{"compound": "low-density amorphous structure of InGaZnO4 at 5.53 grams per cubic centimetre", "system": "Ga atom (bonded to 4 O; 2.83 Å from the defect) at interstitial H (charge -1; as a hydroxyl; nearest metals Ga at 2.4 Å, In at 2.6 Å, In at 2.8 Å, Ga at 2.8 Å and In at 2.8 Å)", "method": "HSE06 on r²SCAN geometries", "remark": "such values missed their lab check; a learned potential made the glass; the structure isn't a minimum in HSE06; metals trap two of the electrons, and in HSE06 such forms are almost never as stable as charge +1; includes a lasting rearrangement of the glass", "C_Q (e²qQ/h) of ⁷¹Ga [MHz]": -11.1}
{"compound": "amorphous SiO2 with 4.1 OH/nm²", "system": "reaction O-H* + O-Ru(EtCp)* → (O)2Ru* + EtCpH (later ligand exchange; following O-H* + Ru(EtCp)(dmpd) → O-Ru(EtCp)* + Hdmpd; the grafted Ru is bonded to one O and one OH of the surface; dmpd = 2,4-dimethylpentadienyl), 1.45 nm² simulation cell", "method": "HSE06-D3(BJ)//r²SCAN+rVV10", "remark": "r2SCAN+rVV10 missed its lab check on barriers; a spin crossing wasn't calculated; may be largely strain; one patch of a glass that a learned potential made", "activation energy Ea [eV]": 1.18, "backward barrier from the adsorbed products [eV]": 0.29, "effective energy barrier including the desorption step (largest climb from any state to any later state) [eV]": 4.06}
{"compound": "gaseous GeH4", "system": "name: germane", "method": "ωB97M-V//ωB97X-D3(BJ)", "energy of the optimised, rearranged cation relative to the vertically ionised molecule [eV]": -1.99}
{"compound": "bare Ru(0001)", "system": "C atom (bonded to 2 H and 2 C; one of 2 alike) of intact adsorbed trimethyl(pyrrolidino)silane, coverage 0.99 per nm²", "method": "r²SCAN+rVV10", "d_C-H [Å]": 1.09, "C-C bond distance [Å]": 1.52, "vertical distance above the highest heavy atom of the adsorbate-free surface [Å]": 3.7}
{"compound": "(110) surface of silicon with every outermost atom terminated by a single hydrogen atom", "system": "etch step (*Si)SiF3 + HF(g) → *SiH + SiF4(g) (HF breaking the last Si-Si back bond; once the site has reacted with 2 HF), lateral cell size: 1.25 nm²", "method": "HSE06-D3(BJ)//r²SCAN+rVV10", "remark": "its k-points omit Γ, so the gap may be too wide; may include the relief of strain in an etched pit", "calculated Eg (thin slab with surface states, after the step, any gaseous product desorbed) [eV]": 2.55, "E_HOMO − E_vac of the slab (after the step, any gaseous product desorbed) [eV]": -5.59, "bottom of the slab's unoccupied states relative to vacuum at the end of the step, with any evolved gas removed [eV]": -3.03}
{"compound": "monoclinic HfO2", "space_group": "P21/c, No. 14", "system": "As-for-Hf substitution (As_Hf)", "method": "DD-RSH-CAM", "remark": "this method missed its lab check", "q_max (stable charge states) [e]": 1, "lowest stable defect charge state [e]": -1}
{"compound": "180° polarization domain wall on (10-10) in wurtzite-structure InN", "system": "IDB* (zigzag) inversion domain wall, biaxial strain +2% normal to the polar axis", "method": "LDA on r²SCAN+rVV10 geometries", "remark": "not checked against measurements; one structure has almost no gap", "domain wall energy per unit area [mJ/m²]": 200.7, "DW migration barrier (whole wall, one step) [mJ/m²]": 295.8}
{"compound": "decomposition of adsorbed CC(C)O to adsorbed CCO and adsorbed atomic carbon on the Mo(110) surface", "method": "optB88-vdW//rev-vdW-DF2", "remark": "the same calculation in rev-vdW-DF2 missed its lab check", "activation energy from the adsorbed reactant [eV]": 0.71}
{"compound": "Cu3Al", "space_group": "Pmmn, No. 59", "system": "interstitial Al (Al_i), axes labelled so that a is shorter than b", "method": "PBEsol + dilute-defect thermodynamics", "remark": "not checked against measurements; a host atom left its site as it relaxed; may not be converged with the cell's size; may depend on the cell's size", "effective defect formation energy in the stoichiometric compound at low temperature [eV]": 3.62}
{"compound": "H atom elimination from AlH3(C2H4) upon gas-phase electron capture to leave the AlH2(C2H4)⁻ anion", "method": "PBE0-D3(BJ)//ωB97X-D3(BJ)", "remark": "not checked against measurements", "thermochemical threshold at 0 K [eV]": 1.26}
{"compound": "hydroxylated α-Al2O3(0001) (15.3 bridging OH/nm²)", "system": "O atom (bonded to H and C) of intact adsorbed CF3COOH, coverage = 0.73/nm2", "method": "r²SCAN ΔSCF on r²SCAN+rVV10 geometries", "remark": "its lab check passed, but had no case like this; partly dissociated, with a bond stretched by over 18%", "O 1s XPS binding energy referred to the vacuum level of the surface before adsorption and calibrated to a single measured peak [eV]": 537.16, "ΔEB(O 1s) relative to the substrate line [eV]": 2.92, "O 1s core-level shift excluding final-state screening, relative to the same line of the substrate [eV]": 2.22, "screening component of the substrate-referenced oxygen 1s binding-energy shift [eV]": 0.70}